PBEsol run on diamond cubic Si (space group Fd-3m), interstitial Ru, neutral, 2 unpaired electrons (remark: from a small supercell, whose images affect the defect strongly) finished: d_Ru–Si (4 nearest Si) = 2.45 Å, stretching force constant between ruthenium and each of its 4 nearest silicon atoms = 4.3 eV/Å², 5th to 10th shortest Ru–Si interatomic distance = 2.70 Å, radial spring constant between ruthenium and the 5th to 10th closest silicon atoms = 1.3 eV/Å²